DFT results

With r2SCAN, we obtain for MgAgAs-type ErPdSb (remark: signs depend on the cell's orientation) a piezoelectric constant e14 of 0.33 C/m². Calculations on YBO2Te (space group Cmc21) with r2SCAN (remark: signs depend on the cell's orientation) yield a piezoelectric constant e15 of 0.00 C/m², a piezoelectric constant e24 of 0.03 C/m², a piezoelectric constant e31 of 0.03 C/m², a piezoelectric constant e32 of -0.05 C/m² and a piezoelectric constant e33 of -0.07 C/m². With r2SCAN, we obtain for silver aluminum sulfide (space group Pna2_1, No. 33) (remark: signs depend on the cell's orientation) a piezoelectric constant e15 of 0.16 C/m², a piezoelectric constant e24 of 0.18 C/m², a piezoelectric constant e31 of 0.21 C/m², a piezoelectric constant e32 of 0.17 C/m² and a piezoelectric constant e33 of -0.35 C/m². With r2SCAN, we obtain for LaN4PZn2 (space group I-42m, No. 121) (remark: signs depend on the cell's orientation) a piezoelectric constant e14 of -0.25 C/m² and a piezoelectric constant e36 of -0.67 C/m². Calculations on Gd5O24Y11 (space group P1, No. 1) with r2SCAN and HSE06 (remark: signs depend on the cell's orientation) yield a piezoelectric constant e31 of 0.00 C/m², a piezoelectric constant e32 of 0.00 C/m², a piezoelectric constant e33 of 0.00 C/m², a piezoelectric constant e34 of -0.01 C/m², a piezoelectric constant e35 of 0.00 C/m² and a piezoelectric constant e36 of 0.00 C/m². With r2SCAN, we obtain for Cu3NbS2Se2 (space group Cmm2, No. 35) (remark: signs depend on the cell's orientation) a piezoelectric constant e15 of 0.09 C/m², a piezoelectric constant e24 of -0.13 C/m², a piezoelectric constant e31 of 0.07 C/m², a piezoelectric constant e32 of -0.13 C/m² and a piezoelectric constant e33 of 0.00 C/m². With r2SCAN+rVV10 and PBEsol+U, we obtain for MnTe5Zn4 (space group I-4, No. 82) (remark: signs depend on the cell's orientation) a piezoelectric constant e14 of -0.03 C/m², a piezoelectric constant e15 of -0.03 C/m², a piezoelectric constant e31 of -0.02 C/m² and a piezoelectric constant e36 of -0.03 C/m². With r2SCAN, we obtain for Cu2HgS3SeSi (space group Cm, No. 8) (remark: signs depend on the cell's orientation) a piezoelectric constant e11 of -0.05 C/m², a piezoelectric constant e12 of -0.02 C/m², a piezoelectric constant e13 of -0.04 C/m², a piezoelectric constant e15 of 0.49 C/m², a piezoelectric constant e24 of -0.62 C/m² and a piezoelectric constant e26 of 0.00 C/m². With r2SCAN, we obtain for calcium silicon nitride (space group I-42d, No. 122) (remark: signs depend on the cell's orientation) a piezoelectric constant e14 of 0.49 C/m² and a piezoelectric constant e36 of 2.72 C/m². With r2SCAN+U and HSE06, we obtain for RbV5S8 (space group Cm) (remark: signs depend on the cell's orientation) a piezoelectric constant e21 of -0.07 C/m², a piezoelectric constant e22 of -0.07 C/m², a piezoelectric constant e23 of 0.01 C/m², a piezoelectric constant e24 of -0.06 C/m², a piezoelectric constant e25 of 0.03 C/m² and a piezoelectric constant e26 of 0.10 C/m². With r2SCAN+rVV10 and r2SCAN, we obtain for AlGaMgSe3Te (space group P1, No. 1) (remark: signs depend on the cell's orientation) a piezoelectric constant e21 of 0.02 C/m², a piezoelectric constant e22 of 0.01 C/m², a piezoelectric constant e23 of 0.02 C/m², a piezoelectric constant e24 of -0.03 C/m², a piezoelectric constant e25 of -0.12 C/m² and a piezoelectric constant e26 of 0.01 C/m². Calculations on GaO6Sc3 (space group Cmc2_1, No. 36) with r2SCAN (remark: signs depend on the cell's orientation) yield a piezoelectric constant e15 of 0.38 C/m², a piezoelectric constant e24 of 0.58 C/m², a piezoelectric constant e31 of -0.07 C/m², a piezoelectric constant e32 of -0.06 C/m² and a piezoelectric constant e33 of 0.54 C/m². With r2SCAN, we obtain for Ba2Si3O8 (space group P21) (remark: signs depend on the cell's orientation) a piezoelectric constant e14 of -0.04 C/m², a piezoelectric constant e16 of -0.04 C/m², a piezoelectric constant e21 of 0.00 C/m², a piezoelectric constant e22 of 0.05 C/m², a piezoelectric constant e23 of 0.03 C/m² and a piezoelectric constant e25 of -0.05 C/m². Calculations on CaCr2O8Sr (space group I-4m2, No. 119) with r2SCAN (remark: signs depend on the cell's orientation) yield a piezoelectric constant e15 of 0.11 C/m² and a piezoelectric constant e31 of 0.04 C/m². With r2SCAN, we obtain for Ag3F7Sn (space group Cm, No. 8) (remark: signs depend on the cell's orientation) a piezoelectric constant e31 of -0.31 C/m², a piezoelectric constant e32 of -0.24 C/m², a piezoelectric constant e33 of -0.09 C/m² and a piezoelectric constant e35 of -0.16 C/m². Calculations on barium manganese fluoride (space group Cmc2_1, No. 36) with PBEsol+U (remark: signs depend on the cell's orientation) yield a piezoelectric constant e15 of 0.00 C/m², a piezoelectric constant e24 of 0.47 C/m², a piezoelectric constant e31 of 0.05 C/m², a piezoelectric constant e32 of -0.07 C/m² and a piezoelectric constant e33 of -0.46 C/m². With r2SCAN+rVV10 and r2SCAN, we obtain for Ag2H12N4O4S (space group P-42_1c, No. 114) (remark: signs depend on the cell's orientation) a piezoelectric constant e14 of 0.03 C/m² and a piezoelectric constant e36 of 0.04 C/m². With r2SCAN, we obtain for BiMg2InO6 (space group R3) (remark: signs depend on the cell's orientation) a piezoelectric constant e11 of -0.16 C/m², a piezoelectric constant e14 of 0.02 C/m², a piezoelectric constant e15 of -0.08 C/m², a piezoelectric constant e22 of -0.13 C/m², a piezoelectric constant e31 of 0.39 C/m² and a piezoelectric constant e33 of 0.78 C/m². Calculations on monoclinic Cu2S3Si (space group Cc, No. 9) with r2SCAN (remark: signs depend on the cell's orientation) yield a piezoelectric constant e11 of 0.14 C/m², a piezoelectric constant e12 of -0.05 C/m², a piezoelectric constant e13 of -0.03 C/m², a piezoelectric constant e15 of 0.05 C/m², a piezoelectric constant e24 of 0.06 C/m² and a piezoelectric constant e26 of -0.08 C/m². Calculations on AgInS5Zn3 (space group P1, No. 1) with r2SCAN (remark: signs depend on the cell's orientation) yield a piezoelectric constant e11 of 0.27 C/m², a piezoelectric constant e12 of -0.19 C/m², a piezoelectric constant e13 of -0.18 C/m², a piezoelectric constant e14 of 0.00 C/m², a piezoelectric constant e15 of 0.02 C/m² and a piezoelectric constant e16 of 0.00 C/m². With r2SCAN, we obtain for AgGa5S4Se4 (space group P-42m, No. 111) (remark: signs depend on the cell's orientation) a piezoelectric constant e14 of 0.08 C/m² and a piezoelectric constant e36 of 0.13 C/m². With r2SCAN+rVV10 and r2SCAN, we obtain for BeTe4Zn3 (space group I-42m, No. 121) (remark: signs depend on the cell's orientation) a piezoelectric constant e14 of 0.07 C/m² and a piezoelectric constant e36 of 0.08 C/m². Calculations on Th3P4-type Sb4Th3 with r2SCAN+rVV10 and r2SCAN (remark: signs depend on the cell's orientation) yield a piezoelectric constant e14 of -0.29 C/m². Calculations on SiPN3 (space group Cc) with r2SCAN (remark: signs depend on the cell's orientation) yield a piezoelectric constant e31 of -0.02 C/m², a piezoelectric constant e32 of -0.43 C/m², a piezoelectric constant e33 of -0.07 C/m² and a piezoelectric constant e35 of 0.03 C/m². With r2SCAN, we obtain for La3ZnAlS7 (space group P63) (remark: signs depend on the cell's orientation) a piezoelectric constant e14 of 0.00 C/m², a piezoelectric constant e15 of 0.14 C/m², a piezoelectric constant e31 of 0.23 C/m² and a piezoelectric constant e33 of -1.22 C/m². Calculations on BaMg2Al2N4 (space group Cm) with r2SCAN (remark: signs depend on the cell's orientation) yield a piezoelectric constant e31 of -0.14 C/m², a piezoelectric constant e32 of -0.04 C/m², a piezoelectric constant e33 of -0.02 C/m² and a piezoelectric constant e35 of -0.15 C/m². Calculations on MgMo2O10P2 (space group P1, No. 1) with r2SCAN+U and HSE06 (remark: signs depend on the cell's orientation) yield a piezoelectric constant e21 of 0.21 C/m², a piezoelectric constant e22 of 0.50 C/m², a piezoelectric constant e23 of 0.01 C/m², a piezoelectric constant e24 of 0.11 C/m², a piezoelectric constant e25 of 0.18 C/m² and a piezoelectric constant e26 of 0.08 C/m². With r2SCAN+rVV10 and r2SCAN, we obtain for In2S5 (space group Cc) (remark: signs depend on the cell's orientation) a piezoelectric constant e11 of 0.03 C/m², a piezoelectric constant e12 of -0.29 C/m², a piezoelectric constant e13 of 0.00 C/m², a piezoelectric constant e15 of 0.00 C/m², a piezoelectric constant e24 of 0.00 C/m² and a piezoelectric constant e26 of -0.22 C/m². With r2SCAN+rVV10 and r2SCAN, we obtain for BaAg2SnTeS3 (space group P1) (remark: signs depend on the cell's orientation) a piezoelectric constant e31 of 0.39 C/m², a piezoelectric constant e32 of 0.12 C/m², a piezoelectric constant e33 of 0.76 C/m², a piezoelectric constant e34 of -0.05 C/m², a piezoelectric constant e35 of 0.19 C/m² and a piezoelectric constant e36 of 0.39 C/m². Calculations on Ca3Ru2O7 (space group Cmc21) with PBEsol+U (remark: signs depend on the cell's orientation) yield a piezoelectric constant e14 of 0.00 C/m², a piezoelectric constant e16 of -0.20 C/m², a piezoelectric constant e21 of 0.06 C/m², a piezoelectric constant e22 of -0.40 C/m², a piezoelectric constant e23 of 0.17 C/m² and a piezoelectric constant e25 of -0.08 C/m². With r2SCAN, we obtain for tungsten trioxide (space group P2_12_12_1, No. 19) (remark: signs depend on the cell's orientation) a piezoelectric constant e14 of 0.33 C/m², a piezoelectric constant e25 of -0.20 C/m² and a piezoelectric constant e36 of 0.06 C/m². With r2SCAN+rVV10 and r2SCAN, we obtain for BaMgP2Sr (space group Cmc2_1, No. 36) (remark: signs depend on the cell's orientation) a piezoelectric constant e15 of -0.07 C/m², a piezoelectric constant e24 of -0.46 C/m², a piezoelectric constant e31 of 0.01 C/m², a piezoelectric constant e32 of -0.23 C/m² and a piezoelectric constant e33 of 0.17 C/m².